Calculated properties

* CV2 in Pbcn: r²SCAN computed Eg 0.00 eV; vs experiment: VC0.5 (alloy, orthorhombic, Pbcn): band gap = 0 eV (a metal, no gap)